OH on clean Al(111), coverage 0.91 per nm², intact
functional: vdW-DF2
remark: the same calculation in r2SCAN+rVV10 missed its lab check; may include a relaxation of the slab itself
adsorption energy (negative if bound): -3.83 eV

Ni/Si-terminated NiSi(111) with adsorbed CH₃N(CH₃)CH₂CH₂NCH₂
functional: RPBE//rev-vdW-DF2
remark: the same calculation in rev-vdW-DF2 missed its lab check
adsorption energy (negative if bound): -1.00 eV
formation energy (against CH4(g), NH3(g) and H2(g)): 6.21 eV

InMe3 adsorbed on amorphous HfO2 with 6.7 F per nm², coverage 0.84 per nm², intact
functional: ωB97M-V//r²SCAN+rVV10
remark: not checked against measurements; one small patch, and a learned potential made the glass; the surface is metastable, as it has a lower form
adsorption energy (negative if bound): -1.31 eV

WCl₆/a-Al₂O₃ with 7.2 surface OH groups per nm², coverage 0.90 per nm², intact
functional: HSE06-D3//r²SCAN+rVV10
remark: not checked against measurements; one small patch, and a learned potential made the glass; the surface is metastable, as it has a lower form; a bond of the surface opens
adsorption energy (negative if bound): -1.02 eV

H2O2 adsorbed on bare β-Ga2O3(010), coverage 0.73 per nm², intact
functional: ωB97M-V//r²SCAN+rVV10
remark: the surface is metastable, as it has a lower form; at best metastable, as a reacted form is lower in r2SCAN+rVV10
adsorption energy (negative if bound): -2.27 eV

Pt(MeCp)Me3 adsorbed on bare anatase TiO2(101), coverage 0.86 per nm², intact
functional: rev-vdW-DF2//r²SCAN+rVV10
remark: not checked against measurements
adsorption energy (negative if bound): -0.67 eV

Al/Ir-terminated IrAl(110) with adsorbed CH₃CH(CH₃)CH₃
functional: optB88-vdW//rev-vdW-DF2
remark: the same calculation in rev-vdW-DF2 missed its lab check
adsorption energy (negative if bound): -0.55 eV
formation energy (against CH4(g) and H2(g)): 1.35 eV

atomic O adsorbed on H-covered Co(0001) (1 ML H in fcc sites), coverage 1.19 per nm²
functional: vdW-DF2
remark: not checked against measurements; at best metastable, as a reacted form is lower in r2SCAN+rVV10; a bond of the surface opens
adsorption energy (negative if bound): -3.85 eV
adsorption energy (against half a free O2 molecule): -1.16 eV

atomic O adsorbed on hydroxylated MgO(111), with 13.1 bridging OH per nm², coverage 1.09 per nm²
functional: rev-vdW-DF2//r²SCAN+rVV10
remark: not checked against measurements; at best metastable, as a reacted form is lower in r2SCAN+rVV10
adsorption energy (negative if bound): -1.35 eV
adsorption energy (against half a free O2 molecule): 1.73 eV

NH adsorbed on bare CoSi2(111), ending in a Si-Co-Si trilayer, coverage 0.91 per nm², intact
functional: rev-vdW-DF2
remark: not checked against measurements; a bond of the surface opens
adsorption energy (negative if bound): -4.81 eV

MeCN adsorbed on bare Cu(111), coverage 1.14 per nm², intact
functional: r²SCAN+rVV10
remark: this method missed its lab check
adsorption energy (negative if bound): -0.62 eV

CH₃/Mo(110) adsorption system
functional: RPBE//rev-vdW-DF2
remark: the same calculation in rev-vdW-DF2 missed its lab check
adsorption energy (negative if bound): -2.04 eV
formation energy (against CH4(g) and H2(g)): 0.33 eV